First-principles data

compound & space group & system & theory & remark & result \\
\hline
CaPd₅ & P6/mmm & - & RPBE + Boltzmann transport & the same calculation in r2SCAN missed its lab check & ρa(295 K), phonon-limited 23.5 μΩ-cm; ρph along the c axis at 295 K 17.5 μΩ-cm; average electrical resistivity over crystal directions at 295 K, phonon scattering only 21.1 μΩ-cm \\
bct indium & - & - & RPBE + Boltzmann transport & - & ρa(295 K), phonon-limited 11.3 μΩ-cm; ρph along the c axis at 295 K 11.4 μΩ-cm; average electrical resistivity over crystal directions at 295 K, phonon scattering only 11.3 μΩ-cm \\
LiIrGa₂ & Fm-3m & - & r2SCAN+SOC + Boltzmann transport & the same calculation in r2SCAN missed its lab check & phonon-limited electrical resistivity at 295 K 19.5 μΩ-cm; phonon-limited electrical resistivity at 373 K 24.8 μΩ-cm; phonon-limited electrical resistivity at 673 K 45.1 μΩ-cm \\
CsCl-type TiOs & - & - & r2SCAN + Boltzmann transport with electron-phonon scattering & this method missed its lab check & phonon-limited electrical resistivity at 295 K 4.26 μΩ-cm; electron mean free path λ at 295 K, from the ρλ product and the phonon-limited resistivity 51.5 nm \\
LuGa₃ & Pm-3m & - & r2SCAN + Boltzmann transport & this method missed its lab check & phonon-limited electrical resistivity at 295 K 12.6 μΩ-cm; phonon-limited electrical resistivity at 373 K 15.8 μΩ-cm; phonon-limited electrical resistivity at 673 K 27.9 μΩ-cm \\
CaSn & Cmcm & axes c < a < b & r2SCAN + Boltzmann transport with electron-phonon scattering & this method missed its lab check & ρa(295 K), phonon-limited 32.3 μΩ-cm; b-axis phonon-limited resistivity at 295 K 64.3 μΩ-cm; ρph along the c axis at 295 K 31.5 μΩ-cm; phonon-limited electrical resistivity at 295 K from the direction-averaged conductivity 38.3 μΩ-cm; electron mean free path λ at 295 K, from the ρλ product and the phonon-limited resistivity 8.19 nm \\
NiAs-type lanthanum monoiodide & - & - & RPBE + Boltzmann transport with electron-phonon scattering & the same calculation in r2SCAN missed its lab check; the structure isn't fully relaxed; without dispersion, so weakly bound layers or chains may lie too far apart & ρa(295 K), phonon-limited 28.9 μΩ-cm; ρph along the c axis at 295 K 131 μΩ-cm; phonon-limited electrical resistivity at 295 K from the direction-averaged conductivity 39.0 μΩ-cm; electron mean free path λ at 295 K, from the ρλ product and the phonon-limited resistivity 7.85 nm \\
CrB-type niobium monoboride & - & - & PBEsol + Boltzmann transport & the same calculation in r2SCAN missed its lab check & ρa(295 K), phonon-limited 11.4 μΩ-cm; b-axis phonon-limited resistivity at 295 K 8.03 μΩ-cm; ρph along the c axis at 295 K 7.52 μΩ-cm; average electrical resistivity over crystal directions at 295 K, phonon scattering only 8.68 μΩ-cm \\
L10 PdCd & - & - & r2SCAN+SOC + Boltzmann transport & the same calculation in r2SCAN missed its lab check & ρa(295 K), phonon-limited 4.40 μΩ-cm; ρph along the c axis at 295 K 2.25 μΩ-cm; average electrical resistivity over crystal directions at 295 K, phonon scattering only 3.34 μΩ-cm \\
sudburyite (palladium antimonide) & P6₃/mmc & - & RPBE + Boltzmann transport with electron-phonon scattering & the same calculation in r2SCAN missed its lab check & ρa(295 K), phonon-limited 15.3 μΩ-cm; ρph along the c axis at 295 K 18.0 μΩ-cm; phonon-limited electrical resistivity at 295 K from the direction-averaged conductivity 16.1 μΩ-cm; electron mean free path λ at 295 K, from the ρλ product and the phonon-limited resistivity 6.46 nm \\
hexagonal rhenium diboride & - & - & r2SCAN+SOC + Boltzmann transport & the same calculation in r2SCAN missed its lab check & ρa(295 K), phonon-limited 12.9 μΩ-cm; ρph along the c axis at 295 K 2.89 μΩ-cm; average electrical resistivity over crystal directions at 295 K, phonon scattering only 6.00 μΩ-cm \\
L12 ZrIr₃ & Pm-3m & - & r2SCAN + Boltzmann transport with electron-phonon scattering & this method missed its lab check & phonon-limited electrical resistivity at 295 K 9.13 μΩ-cm; electron mean free path λ at 295 K, from the ρλ product and the phonon-limited resistivity 9.20 nm \\